Computed values

MACE-MPA-0 (machine-learned potential) run on CdHgZnS3 (P3m1) finished: volume = 24.5 Å³/atom
r²SCAN+SOC run on La3RuGa2Zn3 (P-62m) finished: volume = 22.0 Å³/atom
DFT-PBEsol run on Ti4MoAl3 (P4/mmm) finished: volume = 15.7 Å³/atom
DFT-PBEsol run on Zr3TiO8 (P-43m), biaxially strained by +1.2% in the (001) plane finished: volume = 10.9 Å³/atom